Calculated properties

HISS gives the SrLa7 (100) surface in Immm (9.2 Å slab) (remark: doubtful: it includes the strain energy of another functional's geometry) a surface formation energy of 0.74 J/m^2. HSE06 predicts that the ZnInPS (11-20) surface in R3m (12.0 Å slab) has a surface formation energy of 0.51 J/m^2. r²SCAN predicts that the (101) surface of Sc3Pt2In in P4/mmm (6.3 Å film) has a surface formation energy of 1.53 J/m^2. r²SCAN predicts that the LiAuP2 (010) surface in C2/m (11.3 Å slab) has a surface formation energy of 0.84 J/m^2. LDA predicts that the (10-10) surface of Al5Si in P-62m (16.9 Å film) has a surface formation energy of 1.10 J/m^2. HSE06 predicts that the Sr3Mg2Al4 (010) surface in C2/m (7.2 Å slab) (remark: doubtful: it includes the strain energy of another functional's geometry) has a surface formation energy of 0.75 J/m^2. HSEsol gives the (100) surface of AgZnPO4 in I-4 (10.2 Å film) (remark: doubtful: it includes the strain energy of another functional's geometry) a surface formation energy of 0.58 J/m^2. MACE-MPA-0 (machine-learned potential) predicts that the RuNi (11-20) surface in P3m1 (6.6 Å slab) has a surface formation energy of 2.65 J/m^2.